We ran HISS on a substitutional gold impurity at the hafnium site (Au_Hf) in m-HfO2 (M_tot = 0 μ_B at q = -1, M_tot = 1 μ_B at q = -2) (remark: such values missed their lab check) and found that its E(q = -1, Req of q = -2) − E(q = -1, Req of q = -1) is 1.50 eV, its Huang–Rhys factor in charge state -1, starting from the geometry of charge state -2 is 33, its ħΩ (charge -1, -1/-2 configuration coordinate) is 41 meV, its E(q = -2, Req of q = -1) − E(q = -2, Req of q = -2) is 1.55 eV, its Huang–Rhys factor in charge state -2, starting from the geometry of charge state -1 is 38 and its ħΩ (charge -2, -1/-2 configuration coordinate) is 36 meV.